DFT results

AM05 run on WSe3 (space group P4/nmm) (remark: doubtful: it relaxed to a cell whose proportions differ from the given one's by over 8%) finished: cell volume per atom = 33 Å³/atom
GGA-PBE run on Ba2SnTiO6 (space group P4/mmm), starting from the P4/mmm structure finished: cell volume per atom = 14 Å³/atom
GGA-PBE run on In2AlP3 (space group P3m1), biaxially strained by +2% in the (11-20) plane finished: cell volume per atom = 25 Å³/atom
r2SCAN meta-GGA run on FePd (space group Pm-3m) (remark: not the ground state) finished: cell volume per atom = 14 Å³/atom